First-principles data

- non-crystalline SiCN hydrogenated to 39 at.% H (cell formula Si36N22C28H54), reaction Si-N + HF → Si-F + H-N of one molecule with one Si-N bond, at one 1.76 Å bond picked for a low transition state, with the attacked Si bonded to 1 H, 1 N and 2 C, and the leaving N to 3 Si at angles of 106° and 117° to the bond: r2SCAN on r2SCAN+rVV10 geometries (remark: not checked against measurements; the glass is a bond-switching model) energy of the molecule beside the bond before it reacts (relative to the free gas and the empty glass) -0.36 eV
- porous organosilicate glass (SiCOH) with two methyl groups to three Si (modelled as Si27C18O45H54), reaction Si-O + HF → Si-F + H-O of one molecule with one Si-O bond, at one 1.63 Å bond picked as typical, with the attacked Si bonded to 3 O and 1 C, and the leaving O to 2 Si at an angle of 133° to the bond: PBE0-D3(BJ) on r2SCAN+rVV10 geometries (remark: not checked against measurements; the glass is a bond-switching model) energy of the molecule beside the bond before it reacts (relative to the free gas and the empty glass) -0.38 eV
- HfSiO4 in the amorphous state, reaction Hf-O + H2O → Hf-OH + H-O of one molecule with one Hf-O bond, at one 2.07 Å bond picked as typical, with the attacked Hf bonded to 6 O, and the leaving O to 3 Hf at angles of 98° and 138° to the bond: PBE0-D3(BJ) on r2SCAN+rVV10 geometries (remark: not checked against measurements; a learned potential made the glass; other bonds change too; the search is unsure in glasses with a metal) energy of the molecule beside the bond before it reacts (relative to the free gas and the empty glass) -1.12 eV
- GeS2 in the amorphous state, reaction Ge-S + H2O → Ge-OH + H-S of one molecule with one Ge-S bond, at one 2.14 Å bond picked for a low transition state and for a low product, with the attacked Ge bonded to 3 S, and the leaving S to 2 Ge at an angle of 100° to the bond: PBE0-D3(BJ) on r2SCAN+rVV10 geometries (remark: not checked against measurements; a learned potential made the glass) energy of the molecule beside the bond before it reacts (relative to the free gas and the empty glass) -1.41 eV